Calculated properties

Formula; Case; Method; Remark; ¹⁷O quadrupolar coupling constant C_Q [MHz]; Electric field gradient asymmetry parameter
amorphous InGaZnO4; "O atom (bonded to 2 In, 1 Ga and 1 Zn; 3.87 Å from the defect) at an O vacancy holding one H (charge +1; as H on metal; the missing O was bonded to 1 In, 1 Ga and 1 Zn; nearest metals Ga at 1.8 Å, Zn at 2.1 Å, In at 2.4 Å, Zn at 3.0 Å and Ga at 3.5 Å)"; r2SCAN; "such values missed their lab check; a learned potential made the glass; includes a lasting rearrangement of the glass"; -2.36; 0.55